* CdAl4P4Te [R3m, No. 160]: DFT-LDA V/N 22.1 Å³ per atom
* YAg2Zn2 [I4/mmm, No. 139]: WC average DOS within approximately ±0.2 eV of the Fermi level 0.528 states/eV per atom
* Pb3CdTe4 [Pmmm, No. 47]: r2SCAN meta-GGA V/N 33.2 Å³ per atom
* CrWPt8Pd2 [Fmmm]: DFT-LDA average DOS within approximately ±0.4 eV of the Fermi level 1.113 states/eV per atom, spin polarisation of the electronic states near the Fermi level 10.73 %, highest spin moment of any atom 1.461 Bohr magnetons
* MgHg4Se4Te [I-4m2, No. 119], +3.6% biaxial strain in the (001) plane: HSE06 hybrid DFT calculated Eg (direct) 0.254 eV
* Ga4AlSb4As [Imm2]: DFT-LDA (remark: doubtful: the gap is so narrow that the bands may be inverted) electron effective mass m* 0.02 m_e
* CdMg3S4 [R3m, No. 160], at 0.5 GPa: HSE06 hybrid DFT calculated Eg (direct) 3.336 eV
* In3AlP3Sb [Pmm2, No. 25], +3% biaxial strain in the (100) plane, other dimensions held: PET-OMat-S+D3(BJ) (machine-learned potential) lowest optical phonon frequency at Γ (imaginary shown as negative) 60.36 cm^-1
* CaAg2In [P4/mmm, No. 123]: PET-OMAD-S (machine-learned potential) Voigt–Reuss–Hill shear modulus 20.88 GPa, Hill-averaged Young's modulus 55.67 GPa, second-order elastic constant C11 83.17 GPa, second-order elastic constant C12 36.95 GPa, second-order elastic constant C13 47.77 GPa, second-order elastic constant C33 69.21 GPa
* BeMg3SeTeS2 [Cm, No. 8], -0.8% uniaxial strain along [010]: DD-r2SCANH+SOC calculated Eg (direct) 4.080 eV
* FeTaTeSe2 [Pm, No. 6]: r2SCAN+D3(BJ)+SOC (remark: not the ground state) net spin moment 0.59 μB per atom
* ZrTiCo6Al4 [I4/mmm, No. 139]: GGA-PBEsol calculated band gap 0.00 eV
* TaNi3Al2 [P4/mmm, No. 123], on the lattice of TaIr3Al2: revTPSS average DOS within approximately ±0.2 eV of the Fermi level 0.824 states/eV per atom
* Ga4Se3S [P63mc, No. 186], +2.4% biaxial strain in the (0001) plane, other dimensions held: r2SCAN+D3(BJ) strain energy Es 10.97 meV atom⁻¹, mean biaxial stress (tension positive) 2.918 GPa
* Ti2NiSi [P4/mmm, No. 123]: HSE06 hybrid DFT calculated band gap 0.00 eV
* In4PAs2Sb [R3m, No. 160]: PET-OMat-S (machine-learned potential) Voigt–Reuss–Hill shear modulus 22.36 GPa, Hill-averaged Young's modulus 57.60 GPa, second-order elastic constant C11 78.02 GPa, second-order elastic constant C12 29.34 GPa, second-order elastic constant C13 26.73 GPa, second-order elastic constant C33 86.39 GPa